[transition-state theory on HSE06-D3(BJ)//r²SCAN+rVV10] amorphous SiO2 with 4.1 OH per nm², reaction [C2H3O2]* + WCl5 → Cl* + [C2H3O2]WCl4 at a full inhibitor layer of acetic acid (bound by AcOH + OH* → C2H3O2* + H2O; 3.4 per nm²), less one molecule per cell,, 1.45 nm² cell, gas at 10 Pa (remark: not checked against measurements; an unconfirmed saddle; one patch of a glass that a learned potential made; the slab has a lower form; with estimated vibrations): log10 of the rate constant of the reaction from the adsorbed state in s⁻¹ (400 °C) = -1.0
[RPBE//r²SCAN+rVV10] β-Si3N4(0001), surface coverage 6.0 NH2 nm⁻² and 6.0 NH nm⁻², reaction N-H* + SiH3(NSi2H6) → N-SiH3* + disilazane (first ligand exchange), 1.50 nm² cell (remark: not checked against measurements): adsorption energy before reaction (negative if bound) = 0.38 eV, reaction energy (from the separated reactants to the separated products) = 0.01 eV, reaction energy (from the separated reactants to the adsorbed products, before desorption) = 0.42 eV, desorption energy of the gaseous product = -0.40 eV